First-principles data

According to HSE06 + one-dimensional multiphonon theory, Ge on Al's site in zinc-blende AlAs (F-43m) (net spin 0 μB at charge +1 and 1 μB at charge 0) (remark: from an extrapolated curve; other routes probably dominate; such values missed their lab check badly, and real capture can be far faster) has an electron capture cross section by direct multiphonon emission at room temperature for the defect in charge state +1 of 5.9e-19 cm², an electron capture cross section by direct multiphonon emission at 150 K for the defect in charge state +1 of 1.4e-18 cm², an electron capture cross section by direct multiphonon emission at 450 K for the defect in charge state +1 of 3.4e-19 cm², an electron capture coefficient Cn at room temperature by direct multiphonon capture, initial charge state +1 of 1.2e-11 cm³/s and an Ea of the electron capture cross section around 300 K, defect initially in charge state +1 of -0.03 eV.

According to r2SCAN, Ag on Y's site in rhombohedral YOF (R-3m) (remark: the spin is unsure) has an unpaired-electron count n_unp at a net charge of +2 of 0.0, an unpaired-electron count n_unp at a net charge of -1 of 1, an unpaired-electron count n_unp at a net charge of -2 of 0.0 and a local magnetic moment on the Ag atom in charge state -1, within its PAW sphere of 0.40 μ_B.

According to rev-vdW-DF2, ring opening of adsorbed cyclo[CCCHCHCHCH] to CCHCHCHCHC* on Ir(100) (remark: not checked against measurements) has a surface reaction energy ΔE, each adsorbate in its own cell of 0.30 eV.

According to DD-r2SCAN, the Al–N complex (Al(Si)–N(O)) in alpha-quartz silica (ground-state structure at each charge state q) (remark: the pair may not be bound; not checked against measurements) has a charge-state -1 relaxation volume, Fermi level pinned to the valence band edge of 12.6 Å^3 and a charge-state -1 relaxation volume, Fermi level pinned to the conduction band edge of -8.1 Å^3.